Calculated properties

| formula | case | theory | remark | E$_{removal}$ (neutral H to infinite separation, unrelaxed) [eV] |
|---|---|---|---|---|
| Si(100)-(2×1), with one H on each dimer atom | recoil ejection of H from the surface, kick 50° from the outward normal at a random open azimuth to the H atom, which has 1 H-Si bond to the surface and is outermost, 1.18 nm² cell at 0 K | RPBE on r2SCAN geometries | the same calculation in r2SCAN missed its lab check on differences between elements' cohesive energies | 3.35 |